DFT results

Q: What does r2SCAN meta-GGA give for the ScRhCuSi2 (100) surface (I-4m2, No. 119) (3.8 Å thin film)?
A: The nearest-neighbor distance averaged over all atoms is 2.321 angstrom, the separation of the film's two opposite outermost atomic planes is 3.082 angstrom and the closest atom–atom distance is 2.255 angstrom.

Q: What does r2SCAN meta-GGA give for the Sc2CoIn (110) surface (P4/mmm, No. 123) (6.7 Å thin film)?
A: The nearest-neighbor distance averaged over all atoms is 2.793 angstrom, the separation of the film's two opposite outermost atomic planes is 4.790 angstrom and the closest atom–atom distance is 2.584 angstrom.

Task: estimate the r2SCAN meta-GGA result for the ZrTi3N2 (010) surface (Amm2, No. 38) (13.9 Å thin film).
Answer: nearest-neighbor distance averaged over all atoms 2.085 angstrom, separation of the film's two opposite outermost atomic planes 12.99 angstrom and closest atom–atom distance 1.992 angstrom

Task: estimate the DFT (PBEsol) result for the (001) surface of PuAs (Fm-3m) (11.5 Å film).
Answer: nearest-neighbor distance averaged over all atoms 2.847 angstrom, separation of the film's two opposite outermost atomic planes 8.732 angstrom and closest atom–atom distance 2.823 angstrom